Q: What does DFT (PBEsol) give for AgPd2Zn (Fm-3m, no. 225) (started as I4/mmm)?
A: The heat of formation is -0.30 eV/atom.

Task: estimate the N12 result for Ca5Li2 (C2/c, no. 15) (remark: doubtful: it includes the strain energy of another functional's geometry).
Answer: heat of formation 0.06 eV/atom

Q: What does HSE06 hybrid DFT give for Co9AgCu2 (P-1, no. 2) (P-1 order with 67% unlike pairs) (remark: doubtful: it includes the strain energy of another functional's geometry)?
A: The heat of formation is 0.08 eV/atom.

Task: estimate the PET-OMAD-S (machine-learned potential) result for NiAs-type IrSn (P6_3/mmc, no. 194).
Answer: heat of formation -0.22 eV/atom

Task: estimate the r2SCAN meta-GGA result for In2AlSb2As (P3m1, no. 156).
Answer: heat of formation -0.29 eV/atom

Q: What does PET-OMAD-S (machine-learned potential) give for Hg4SnSe2Te3 (Imm2, no. 44)?
A: The heat of formation is -0.15 eV/atom.

Q: What does PET-OMat-S (machine-learned potential) give for Cu6In2SnSb (Pmm2, no. 25)?
A: The heat of formation is 0.08 eV/atom.

Task: estimate the DFT (PBEsol) result for PtZn2Sn (P6_3/mmc, no. 194).
Answer: heat of formation -0.22 eV/atom

Task: estimate the r2SCAN+rVV10 result for Ti2SnS4Te2 (Cm).
Answer: heat of formation -0.97 eV/atom

Task: estimate the MACE-MPA-0 (machine-learned potential) result for Zr3Si5C8 (P3m1, no. 156).
Answer: heat of formation 0.06 eV/atom

Q: What does SCAN+rVV10 give for CuScSeTe (R3m, no. 160)?
A: The heat of formation is -0.86 eV/atom.

Q: What does AM05 give for Hg3SnSe2Te2 (P4/mmm, no. 123) (remark: doubtful: it includes the strain energy of another functional's geometry)?
A: The heat of formation is -0.23 eV/atom.

Task: estimate the DFT (PBEsol) result for BaMg2La (Fm-3m, no. 225).
Answer: heat of formation -0.01 eV/atom

Task: estimate the MACE-MPA-0+D3(BJ) (machine-learned potential) result for MgHgTe2 (C2/c, no. 15).
Answer: heat of formation -0.41 eV/atom

Task: estimate the r2SCAN-L result for Ti6NbAl5 (P2/m) (remark: doubtful: it includes the strain energy of another functional's geometry).
Answer: heat of formation -0.37 eV/atom

Task: estimate the r2SCAN meta-GGA result for UIrSn2 (Immm, no. 71).
Answer: heat of formation -0.41 eV/atom

Task: estimate the HSE06 hybrid DFT result for ScIr2Ga4 (R-3m, no. 166).
Answer: heat of formation -0.75 eV/atom

Q: What does r2SCAN meta-GGA give for Fr3RbAu4 (Pmmm)?
A: The heat of formation is -0.30 eV/atom.

Q: What does r2SCAN+rVV10 give for Ca2ReO4 (I4/mmm, no. 139) (remark: doubtful: it includes the strain energy of another functional's geometry)?
A: The heat of formation is -2.49 eV/atom.

Q: What does r2SCAN-L give for Ti5In4Ga (P4/mmm, no. 123) (remark: doubtful: it includes the strain energy of another functional's geometry)?
A: The heat of formation is -0.24 eV/atom.

Task: estimate the DFT (PBEsol) result for Sr3Ru2S7 (I4/mmm, no. 139).
Answer: heat of formation -1.05 eV/atom

Q: What does LAK give for HfWO5 (C2/m) (Cm order with 71% unlike pairs) (remark: doubtful: it includes the strain energy of another functional's geometry)?
A: The heat of formation is -2.99 eV/atom.

Task: estimate the r2SCAN meta-GGA result for Nb4CoNi3Ge4 (I-42m, no. 121).
Answer: heat of formation -0.46 eV/atom

Q: What does DFT (PBEsol) give for SrPt2SnGe (P4/nmm, no. 129)?
A: The heat of formation is -0.81 eV/atom.